* orthorhombic In6P2AsSb3 (Pmm2): DFT-HSE06 calculated largest energy gap near the Fermi level 0.304 eV, calculated energy of the lowest unoccupied state relative to the highest occupied state 0.304 eV